Formula	Symmetry	System	Theory	Result
tetragonal trinickel silicide	I4/mmm, tetragonal	-	r²SCAN+rVV10	D(E) averaged from about 0.2 eV below to about 0.2 eV above E_F 1.016 states/eV per atom
orthorhombic NaLiAg4Cl6	Cmmm, orthorhombic	-	DFT (PBEsol)	mean bond length at the Li site for 6-fold coordination 2.678 Å
Hf3CSb	Cmcm	-	MACE-MPA-0 (machine-learned potential)	shear modulus (VRH average) 73.51 GPa; Young's modulus E in the Hill approximation 190.9 GPa; ν_VRH 0.298; longitudinal sound speed in the polycrystalline material 4.547 km/s; transverse sound velocity v_t of the polycrystalline aggregate 2.437 km/s; Debye temperature from elastic constants 309.4 K
tetragonal SrPdZnGe2	I-4m2, tetragonal	Pt-on-Pd substitution, 1/5 substitution	DFT (PBEsol)	D(E) averaged from about 0.4 eV below to about 0.4 eV above E_F 0.336 states/eV per atom